Cd3S2Se (Immm)
functional: WC
calculated Eg: 0.00 eV

cubic Rb₂LuAgCl₆ (#225)
functional: DFT (r2SCAN)
calculated Eg: 4.13 eV